With PBEsol, we obtain for neutral antisite tantalum on the vanadium sublattice (site 1 of 3) in trigonal TaVN2 (P3, No. 143) (36-atom supercell) (remark: doubtful) a DOS near E_F (about ±0.4 eV) of 0.284 states/eV per atom.
With LDA, we obtain for a lead-on-bismuth substitution in rhombohedral BiRuO3 (R3c, No. 161) (substituted fraction x = 1/6) a DOS near E_F (about ±0.4 eV) of 0.678 states/eV per atom.
With PBEsol, we obtain for a neutral Pb vacancy in Mg5Pb (R32) (24-atom cell) (remark: doubtful) a DOS near E_F (about ±0.4 eV) of 0.449 states/eV per atom.
Calculations on a carbon-on-boron substitution in hexagonal ScCo3B2 (P6/mmm, No. 191) (25% C substitution) with rSCAN yield a DOS near E_F (about ±0.4 eV) of 0.454 states/eV per atom.
With AM05, we obtain for a neutral thallium vacancy defect in tetragonal Cr2Tl (I4/mmm, No. 139) (27-atom supercell) a DOS near E_F (about ±0.4 eV) of 0.968 states/eV per atom.
Calculations on a neutral gallium vacancy defect (next to 4 As) in rhombohedral Ga2AsSb (R3m, No. 160) (32-atom supercell) with PBE yield a DOS near E_F (about ±0.4 eV) of 0.242 states/eV per atom.
With PBEsol, we obtain for tetragonal Hf4N3 (I4/mmm, No. 139) a DOS near E_F (about ±0.4 eV) of 0.430 states/eV per atom.
With PBE, we obtain for a gallium-on-germanium substitution (next to 1 Mo, 5 Si and 4 W) in tetragonal WMoGe2Si2 (P4mm, No. 99) (12.5% Ga substitution) a DOS near E_F (about ±0.4 eV) of 0.208 states/eV per atom.
Calculations on a germanium-on-silicon substitution (next to 6 Mn and 3 Ta) in trigonal TaMnSi (P31m, No. 157) (substituted fraction x = 1/9) with PBE yield a DOS near E_F (about ±0.4 eV) of 0.666 states/eV per atom, a spin polarization near E_F of 15.47 %, a total magnetization of the cell of 6.297 Bohr magnetons and a maximum site-projected spin moment of 0.945 Bohr magnetons.
With RPBE, we obtain for a bismuth-on-molybdenum substitution (site 2 of 2) in hexagonal molybdenum mononitride (P6_3/mmc, No. 194) (substituted fraction x = 1/16) a DOS near E_F (about ±0.4 eV) of 0.433 states/eV per atom.
Calculations on neutral antisite sulfur on the antimony sublattice in ullmannite (nickel antimonide sulfide) (24-atom supercell) with PBEsol yield a DOS near E_F (about ±0.4 eV) of 0.495 states/eV per atom.
With PBEsol, we obtain for cubic W3Mn3C (Fd-3m, No. 227) a DOS near E_F (about ±0.4 eV) of 0.954 states/eV per atom, a spin polarization near E_F of -5.05 % and a maximum site-projected spin moment of 0.413 Bohr magnetons.
In the lab, La2NiO4 (phase not stated) shows an ordered moment of 1.68 μB (for Ni, neutron diffraction). Calculations on orthorhombic La2NiO4 (Fmmm, No. 69) with revPBE yield a DOS near E_F (about ±0.4 eV) of 0.384 states/eV per atom, a spin polarization near E_F of -68.47 % and a maximum site-projected spin moment of 1.003 Bohr magnetons.
With r2SCAN, we obtain for hexagonal pentatantalum trisilicide (P6_3/mcm, No. 193) a DOS near E_F (about ±0.4 eV) of 0.573 states/eV per atom.
With PBE+D3(BJ), we obtain for a neutral O interstitial in TiMoS2Se2 (P-6m2) (24-atom cell) (remark: doubtful: the average over energy may be far from the value at the Fermi level itself, and can even change the other way) a DOS near E_F (about ±0.4 eV) of 0.262 states/eV per atom.
Calculations on an aluminum-on-cobalt substitution (site 2 of 2) in monoclinic Co3Ni2Si10 (C2/m, No. 12) (substituted fraction x = 1/6) with LDA yield a DOS near E_F (about ±0.4 eV) of 0.270 states/eV per atom.
With PBEsol, we obtain for cubic LiIrAl2 (Fm-3m, No. 225) a DOS near E_F (about ±0.4 eV) of 0.373 states/eV per atom.
Calculations on Ba3CdFe2O6 (C2/m) with vdW-DF-cx (remark: doubtful) yield a DOS near E_F (about ±0.4 eV) of 0.341 states/eV per atom and a spin polarization near E_F of -49.68 %.
With r2SCAN, we obtain for orthorhombic Fe2Co3Ni3 (Pmmm, No. 47) (remark: doubtful: the average over energy may be far from the value at the Fermi level itself, and can even change the other way) a DOS near E_F (about ±0.4 eV) of 0.658 states/eV per atom.
With PBE, we obtain for tetragonal Fe6PtPd (P4/mmm, No. 123) a DOS near E_F (about ±0.4 eV) of 1.086 states/eV per atom, a spin polarization near E_F of -59.52 % and a maximum site-projected spin moment of 2.732 Bohr magnetons.
Calculations on a gallium-on-silicon substitution in MnP-type nickel monosilicide (Pnma, No. 62) (substituted fraction x = 1/16) with r2SCAN (remark: doubtful: the k-mesh, or the interpolation on it, may be too coarse) yield a DOS near E_F (about ±0.4 eV) of 0.265 states/eV per atom.
With AM05, we obtain for rhombohedral HfTaC2 (R-3m, No. 166) a DOS near E_F (about ±0.4 eV) of 0.267 states/eV per atom.
With AM05, we obtain for hexagonal Ru5Ir (P-6m2, No. 187) a DOS near E_F (about ±0.4 eV) of 0.816 states/eV per atom.
Calculations on monoclinic HfZr4TiN6 (Cm, No. 8) with PBE yield a DOS near E_F (about ±0.4 eV) of 0.301 states/eV per atom.